Calculated properties

Formula; Space group; Functional; Remark; E_form [eV atom⁻¹]
Mo₂Co₄PtGeSi₄; I4mm; MS1; doubtful: it includes the strain energy of another functional's geometry; -0.24